Computed values

crystal & case & functional & remark & result \\
\hline
amorphous Ga₂O₃ & O atom (bonded to 3 Ga; 3.22 Å from the defect) at an O vacancy holding one H (charge -1; as H on metal; the missing O was bonded to 3 Ga; nearest metals Ga at 1.3 Å, Ga at 1.8 Å, Ga at 2.5 Å, Ga at 3.0 Å and Ga at 3.1 Å) & LAK on r2SCAN geometries & such values missed their lab check; a learned potential made the glass; metals trap two of the electrons, and in HSE06 such forms are almost never as stable as charge +1 & oxygen-17 quadrupolar coupling C_Q 5.12 MHz \\
amorphous InGaZnO₄ quenched at 270 K/ps & O atom (bonded to 1 In, 2 Ga and 1 Zn; 3.75 Å from the defect) at interstitial H (charge -1; as a hydroxyl; nearest metals Ga at 2.2 Å, In at 2.6 Å, In at 2.6 Å, Zn at 2.9 Å and In at 3.4 Å) & r2SCAN & such values missed their lab check; a learned potential made the glass; it may ionize in a larger cell; metals trap two of the electrons, and in HSE06 such forms are almost never as stable as charge +1 & oxygen-17 quadrupolar coupling C_Q -1.75 MHz; asymmetry parameter η of the electric field gradient tensor 0.09 \\
amorphous In-Ga-Zn oxide (In:Ga:Zn = 4:2:3) & O atom (bonded to 2 In and 2 Ga; 2.82 Å from the defect) at an O vacancy holding one H (charge -1; as H on metal; the missing O was bonded to 3 In and 1 Zn; nearest metals In at 2.2 Å, In at 2.2 Å, Zn at 2.3 Å, In at 2.3 Å and Ga at 3.2 Å) & LAK on r2SCAN geometries & such values missed their lab check; a learned potential made the glass; it may ionize in a larger cell; metals trap two of the electrons, and in HSE06 such forms are almost never as stable as charge +1 & oxygen-17 quadrupolar coupling C_Q 1.42 MHz \\
amorphous oxide with a metal composition of In:Ga:Zn = 1:1:2 & O atom (bonded to 1 Ga and 2 Zn; 3.55 Å from the defect) at an O vacancy holding one H (charge +1; as H on metal; the missing O was bonded to 2 Ga and 1 Zn; nearest metals Ga at 1.8 Å, Ga at 2.1 Å, Ga at 3.2 Å, Zn at 3.4 Å and Zn at 3.4 Å) & HSE06 on r2SCAN geometries & such values missed their lab check; a learned potential made the glass; includes a lasting rearrangement of the glass & oxygen-17 quadrupolar coupling C_Q 5.42 MHz \\
amorphous In-Ga-O with In:Ga = 1:5 & O atom (bonded to 2 In and 1 Ga; 3.99 Å from the defect) at an O vacancy (charge +2; the missing O was bonded to 1 In and 3 Ga; nearest metals In at 2.0 Å, Ga at 2.2 Å, Ga at 2.4 Å, Ga at 2.8 Å and Ga at 3.3 Å) & HSE06 on r2SCAN geometries & such values missed their lab check; a learned potential made the glass; includes a lasting rearrangement of the glass & oxygen-17 quadrupolar coupling C_Q 5.84 MHz \\
amorphous In-Ga-O with In:Ga = 3:1 & O atom (bonded to 1 In and 2 Ga; 3.89 Å from the defect) at an O vacancy holding one H (charge -1; as H on metal; the missing O was bonded to 2 In and 1 Ga; nearest metals In at 2.0 Å, In at 2.0 Å, In at 3.4 Å, In at 3.4 Å and In at 3.5 Å) & r2SCAN & such values missed their lab check; a learned potential made the glass; metals trap two of the electrons, and in HSE06 such forms are almost never as stable as charge +1 & oxygen-17 quadrupolar coupling C_Q 5.00 MHz; asymmetry parameter η of the electric field gradient tensor 0.87 \\
amorphous oxide with a metal composition of In:Ga:Zn = 5:1:3 & O atom (bonded to 2 In and 1 Ga; 3.45 Å from the defect) at interstitial H (charge +1; as a hydroxyl; nearest metals Zn at 2.4 Å, In at 2.5 Å, In at 2.8 Å, In at 3.0 Å and In at 3.1 Å) & HSE06 on r2SCAN geometries & such values missed their lab check; a learned potential made the glass & oxygen-17 quadrupolar coupling C_Q 6.00 MHz \\
amorphous Ga-Zn-O with Ga:Zn = 1:5 & O atom (bonded to 2 Ga and 1 Zn at 1.80 to 1.96 Å), quenched structure 1, no defects & LAK on r2SCAN geometries & such values missed their lab check; a learned potential made the glass & oxygen-17 quadrupolar coupling C_Q 4.92 MHz \\
amorphous oxide with a metal composition of In:Ga:Zn = 1:3:2 & O atom (bonded to 1 In and 2 Ga; 3.39 Å from the defect) at an O vacancy (charge 0; the missing O was bonded to 3 Ga; nearest metals Ga at 1.4 Å, Ga at 1.7 Å, Ga at 1.9 Å, Zn at 3.5 Å and Zn at 3.5 Å) & HSE06 on r2SCAN geometries & such values missed their lab check; a learned potential made the glass; the sign means little, as η is near 1 & oxygen-17 quadrupolar coupling C_Q -3.66 MHz \\
amorphous oxide with a metal composition of In:Ga:Zn = 3:2:1 & O atom (bonded to 2 Ga and 2 Zn; 2.93 Å from the defect) at interstitial H (charge -1; as a hydroxyl; nearest metals Ga at 2.3 Å, Zn at 2.5 Å, Ga at 2.6 Å, In at 2.8 Å and In at 2.8 Å) & HSE06 on r2SCAN geometries & such values missed their lab check; a learned potential made the glass; metals trap two of the electrons, and in HSE06 such forms are almost never as stable as charge +1; includes a lasting rearrangement of the glass & oxygen-17 quadrupolar coupling C_Q 2.64 MHz \\
amorphous oxide with a metal composition of In:Ga:Zn = 2:1:1 & O atom (bonded to 1 In, 1 Ga and 1 Zn at 1.82 to 2.06 Å), quenched structure 7, no defects & HSE06 on r2SCAN geometries & such values missed their lab check; a learned potential made the glass & oxygen-17 quadrupolar coupling C_Q 5.36 MHz \\
amorphous oxide with a metal composition of In:Ga:Zn = 10:1:1 & O atom (neighbours In at 2.10 Å (which has 4 O), In at 2.15 Å (6 O), In at 2.26 Å (6 O), In at 2.39 Å (4 O); 2.53 Å from the defect) at interstitial H (charge -1; as H on metal; nearest metals In at 1.8 Å, In at 2.7 Å, In at 2.7 Å, In at 3.1 Å and In at 3.1 Å) & LAK on r2SCAN geometries & such values missed their lab check; a learned potential made the glass; usually not the lowest form at this charge & oxygen-17 quadrupolar coupling C_Q 2.10 MHz; asymmetry parameter η of the electric field gradient tensor 0.32 \\
amorphous oxide with a metal composition of In:Ga:Zn = 2:2:1 & O atom (bonded to 1 In and 2 Ga; 2.62 Å from the defect) at interstitial H (charge +1; as a hydroxyl; nearest metals Ga at 2.4 Å, Zn at 2.5 Å, Ga at 2.5 Å, Ga at 2.8 Å and In at 2.9 Å) & r2SCAN & such values missed their lab check; a learned potential made the glass; includes a lasting rearrangement of the glass & oxygen-17 quadrupolar coupling C_Q 5.04 MHz; asymmetry parameter η of the electric field gradient tensor 0.07 \\
amorphous In-Zn-O with In:Zn = 2:1 & O atom (bonded to 3 In and 1 Zn; 3.56 Å from the defect) at interstitial H (charge -1; as a hydroxyl; nearest metals In at 2.6 Å, Zn at 2.7 Å, In at 2.7 Å, In at 2.7 Å and Zn at 2.8 Å) & HSE06 on r2SCAN geometries & such values missed their lab check; a learned potential made the glass; it may ionize in a larger cell; metals trap two of the electrons, and in HSE06 such forms are almost never as stable as charge +1 & oxygen-17 quadrupolar coupling C_Q -1.81 MHz \\
amorphous In-Ga-O with In:Ga = 1:1 & O atom (bonded to 1 In and 2 Ga at 1.85 to 2.10 Å), quenched structure 3, no defects & r2SCAN with semicore states & such values missed their lab check; a learned potential made the glass & oxygen-17 quadrupolar coupling C_Q 5.64 MHz \\
amorphous In-Zn oxide (In:Zn = 5:1) & O atom (bonded to 4 In at 2.13 to 2.25 Å), defect-free, quenched sample 1 & r2SCAN & such values missed their lab check; a learned potential made the glass & oxygen-17 quadrupolar coupling C_Q -1.36 MHz; asymmetry parameter η of the electric field gradient tensor 0.56 \\
amorphous oxide with a metal composition of In:Ga:Zn = 3:1:2 & O atom (bonded to 1 In and 3 Zn at 1.94 to 2.13 Å), quenched structure 4, no defects & r2SCAN with semicore states & such values missed their lab check; a learned potential made the glass & oxygen-17 quadrupolar coupling C_Q -1.81 MHz \\
amorphous In-Ga-Zn oxide (In:Ga:Zn = 3:1:1) & O atom (bonded to 2 In and 1 Ga; 2.95 Å from the defect) at an O vacancy (charge 0; the missing O was bonded to 3 In and 1 Ga; nearest metals In at 2.1 Å, In at 2.1 Å, Ga at 2.2 Å, In at 2.4 Å and In at 2.6 Å) & LAK on r2SCAN geometries & such values missed their lab check; a learned potential made the glass; it may ionize in a larger cell & oxygen-17 quadrupolar coupling C_Q 3.76 MHz \\
amorphous oxide with a metal composition of In:Ga:Zn = 2:1:2 & O atom (bonded to 2 In, 1 Ga and 1 Zn at 2.00 to 2.18 Å), quenched structure 4, no defects & r2SCAN & such values missed their lab check; a learned potential made the glass & oxygen-17 quadrupolar coupling C_Q 2.80 MHz; asymmetry parameter η of the electric field gradient tensor 0.52 \\
amorphous Ga-Zn-O with Ga:Zn = 5:1 & O atom (bonded to 2 Ga and 1 Zn; 3.04 Å from the defect) at interstitial H (charge +1; as a hydroxyl; nearest metals Ga at 2.4 Å, Ga at 2.6 Å, Ga at 2.6 Å, Ga at 2.8 Å and Ga at 3.4 Å) & LAK on r2SCAN geometries & such values missed their lab check; a learned potential made the glass; includes a lasting rearrangement of the glass & oxygen-17 quadrupolar coupling C_Q 4.43 MHz \\
amorphous oxide with a metal composition of In:Ga:Zn = 1:2:1 & O atom (bonded to 2 Ga and 1 Zn at 1.87 to 1.96 Å), quenched structure 4, no defects & HSE06 on r2SCAN geometries & such values missed their lab check; a learned potential made the glass & oxygen-17 quadrupolar coupling C_Q 4.86 MHz \\
amorphous Ga-Zn-O with Ga:Zn = 1:2 & O atom (bonded to 1 Ga and 2 Zn; 3.47 Å from the defect) at interstitial H (charge -1; as a hydroxyl; nearest metals Zn at 2.5 Å, Zn at 2.7 Å, Zn at 2.8 Å, Ga at 2.9 Å and Ga at 3.0 Å) & HSE06 on r2SCAN geometries & such values missed their lab check; a learned potential made the glass; it may ionize in a larger cell; metals trap two of the electrons, and in HSE06 such forms are almost never as stable as charge +1 & oxygen-17 quadrupolar coupling C_Q 4.70 MHz \\
amorphous Ga-Zn-O with Ga:Zn = 2:1 & O atom (bonded to 2 Ga and 1 Zn; 3.70 Å from the defect) at interstitial H (charge -1; as H on metal; nearest metals Ga at 1.7 Å, Ga at 1.8 Å, Ga at 3.2 Å, Ga at 3.3 Å and Ga at 3.6 Å) & HSE06 on r2SCAN geometries & such values missed their lab check; a learned potential made the glass; usually not the lowest form at this charge; includes a lasting rearrangement of the glass & oxygen-17 quadrupolar coupling C_Q 5.16 MHz \\
amorphous Ga-Zn-O with Ga:Zn = 1:1 & O atom (bonded to 1 Ga and 2 Zn; 2.60 Å from the defect) at an O vacancy holding one H (charge -1; as H on metal; the missing O was bonded to 2 Ga and 2 Zn; nearest metals Ga at 1.5 Å, Ga at 1.6 Å, Zn at 1.9 Å, Zn at 2.4 Å and Zn at 2.9 Å) & r2SCAN & such values missed their lab check; a learned potential made the glass; metals trap two of the electrons, and in HSE06 such forms are almost never as stable as charge +1 & oxygen-17 quadrupolar coupling C_Q 5.11 MHz; asymmetry parameter η of the electric field gradient tensor 0.54 \\
amorphous In-Zn-O with In:Zn = 1:3 & O atom (bonded to 2 In and 2 Zn; to 3 In and 2 Zn without the defect; 2.79 Å from the defect) at an O vacancy holding one H (charge -1; as H on metal; the missing O was bonded to 3 In and 1 Zn; nearest metals In at 1.7 Å, Zn at 2.0 Å, Zn at 2.2 Å, Zn at 2.7 Å and Zn at 3.0 Å) & HSE06 on r2SCAN geometries & such values missed their lab check; a learned potential made the glass; it may ionize in a larger cell; metals trap two of the electrons, and in HSE06 such forms are almost never as stable as charge +1 & oxygen-17 quadrupolar coupling C_Q 3.07 MHz \\
amorphous In-Zn-O with In:Zn = 1:1 & O atom (bonded to 2 In and 2 Zn at 1.93 to 2.23 Å), quenched structure 1, no defects & LAK on r2SCAN geometries & such values missed their lab check; a learned potential made the glass & oxygen-17 quadrupolar coupling C_Q -1.21 MHz \\
amorphous oxide with a metal composition of In:Ga:Zn = 1:1:4 & O atom (bonded to 4 Zn; 2.94 Å from the defect) at interstitial H (charge -1; as a hydroxyl; nearest metals Ga at 2.4 Å, Zn at 2.5 Å, Zn at 2.6 Å, Ga at 2.8 Å and Ga at 3.0 Å) & r2SCAN & such values missed their lab check; a learned potential made the glass; it may ionize in a larger cell; metals trap two of the electrons, and in HSE06 such forms are almost never as stable as charge +1 & oxygen-17 quadrupolar coupling C_Q -2.55 MHz; asymmetry parameter η of the electric field gradient tensor 0.86 \\
amorphous In-Zn-O with In:Zn = 1:5 & O atom (bonded to 1 In and 3 Zn; 3.55 Å from the defect) at an O vacancy holding two H (charge +2; as one H on metal and a hydroxyl; the missing O was bonded to 1 In and 3 Zn; nearest metals Zn at 1.9 Å, Zn at 2.2 Å, In at 2.3 Å, Zn at 2.8 Å and Zn at 3.1 Å) & LAK on r2SCAN geometries & such values missed their lab check; a learned potential made the glass; the sign means little, as η is near 1 & oxygen-17 quadrupolar coupling C_Q 2.67 MHz \\
amorphous In-Ga-O with In:Ga = 1:2 & O atom (bonded to 3 Ga; 3.52 Å from the defect) at interstitial H (charge +1; as a hydroxyl; nearest metals Ga at 2.4 Å, Ga at 2.4 Å, Ga at 2.7 Å, Ga at 2.8 Å and Ga at 3.0 Å) & LAK on r2SCAN geometries & such values missed their lab check; a learned potential made the glass; includes a lasting rearrangement of the glass & oxygen-17 quadrupolar coupling C_Q 5.67 MHz \\
amorphous oxide with a metal composition of In:Ga:Zn = 1:3:6 & O atom (bonded to 2 Ga and 1 Zn; to 3 Ga and 1 Zn without the defect; 3.55 Å from the defect) at an O vacancy (charge +2; the missing O was bonded to 1 Ga and 2 Zn; nearest metals Ga at 1.8 Å, Zn at 2.6 Å, Zn at 3.0 Å, Zn at 3.3 Å and Zn at 3.5 Å) & LAK on r2SCAN geometries & such values missed their lab check; a learned potential made the glass; includes a lasting rearrangement of the glass & oxygen-17 quadrupolar coupling C_Q 3.03 MHz \\
amorphous oxide with a metal composition of In:Ga:Zn = 2:3:1 & O atom (neighbours Ga at 1.84 Å (which has 4 O), Zn at 1.92 Å (4 O), Zn at 1.98 Å (4 O); 2.78 Å from the defect) at interstitial H (charge -1; as H on metal; nearest metals Zn at 1.6 Å, Ga at 2.6 Å, Ga at 2.7 Å, Ga at 3.1 Å and Ga at 3.1 Å) & r2SCAN & such values missed their lab check; a learned potential made the glass; usually not the lowest form at this charge & oxygen-17 quadrupolar coupling C_Q 5.10 MHz; asymmetry parameter η of the electric field gradient tensor 0.14 \\